Simulation summary

Q: What does transition-state theory on rev-vdW-DF2//r2SCAN+rVV10 give for the reaction O-InEt2* + NH3 → O-InEt(NH2)* + C2H6 (co-reactant's ligand exchange; following O-H* + InEt3 → O-InEt2* + C2H6; the grafted In is bonded to one O and one OH of the surface) on low-cristobalite SiO2(101) carrying 4.9 single (Q³) SiOH groups per 100 Å² (cell area 1.63 nm²) (remark: r2SCAN+rVV10 missed its lab check on barriers; a lower path may exist)?
A: The log10 of the rate constant of crossing the barrier in s⁻¹ (from the adsorbed state, 300 °C) is 4.1 and the log10 of the rate constant of crossing the barrier in s⁻¹ (from the adsorbed state, 400 °C) is 5.4.